Calculated properties

| Crystal | Symmetry | Theory | DOS near E<sub>F</sub> (about ±0.2 eV) [states/eV per atom] | G<sub>H</sub> [GPa] | Isotropic Young's modulus in the Voigt–Reuss–Hill (VRH) scheme [GPa] | Elastic stiffness coefficient c<sub>11</sub> [GPa] | Elastic stiffness coefficient c<sub>12</sub> [GPa] | Elastic stiffness coefficient c<sub>13</sub> [GPa] |
|---|---|---|---|---|---|---|---|---|
| Ta-Nb-Mn compound Ta<sub>2</sub>Nb<sub>3</sub>Mn | R-3m | GGA-PBEsol | 0.550 | 70.51 | 189.8 | 292.9 | 141.1 | 172.3 |